Simulation summary

compound; case; functional; remark; mean phonon-defect scattering rate at 2 THz (force-constant perturbation only) [ns⁻¹]; mean phonon-defect scattering rate at 3 THz (force-constant perturbation only) [ns⁻¹]; mean phonon-defect scattering rate at 4 THz (force-constant perturbation only) [ns⁻¹]; mean phonon-defect scattering rate at 6 THz (force-constant perturbation only) [ns⁻¹]; mean phonon-defect scattering rate at 8 THz (force-constant perturbation only) [ns⁻¹]; mean phonon-defect scattering rate at 12 THz (force-constant perturbation only) [ns⁻¹]
3C-carborundum; Zr dopant on a Si site, defect conc. 1E20/cm³, charge 0; HSE06 (partly with r2SCAN force constants) + T-matrix and Boltzmann transport; "the same calculation in r2SCAN missed its lab check; from a small supercell, whose images affect the defect strongly"; 0.28; 1.6; 6.5; 92; 150; 32